| Crystal | Space group | Method | Remark | Net magnetic moment [μB per atom] |
|---|---|---|---|---|
| Cd2Mg4Cu9Sb3O18 | C2/m | r2SCAN+rVV10 | - | 0.00 |
| Pd3CsSe3 | Fmmm | r2SCAN | - | 0.00 |
| Zn2Au4Y3 | Amm2 | r2SCAN | - | 0.00 |
| SnNi3Ge2 | P6/mmm | r2SCAN | - | 0.00 |
| ordered ZnSnSb0.5As1.5 | C2 | r2SCAN+rVV10 | - | 0.00 |
| TiNb2C2 | R-3m | r2SCAN | - | 0.00 |
| MnZr5Si3 | P-62m | r2SCAN | - | 0.00 |
| TlMoTaHf | I4/mmm | PBEsol | - | 0.00 |
| Sb2SeS2 | Pnma | r2SCAN+rVV10 | - | 0.00 |
| Mn4Ir7Ge6 | Im-3m | PBEsol | - | 0.00 |
| CaNaSb | F-43m | r2SCAN+rVV10 | - | 0.00 |
| TiSeS | P21/m | r2SCAN+rVV10 | - | 0.00 |
| Re2V2TaHf | Imm2 | r2SCAN | - | 0.00 |
| BiLiNaSbSe4 | P2/m | r2SCAN+rVV10 | - | 0.00 |
| TaHf6GdO16 | P1 | HSEsol | the magnetic order is undecided | 0.29 |
| Ni5Fe4Te4 | I4/m | r2SCAN | - | 0.00 |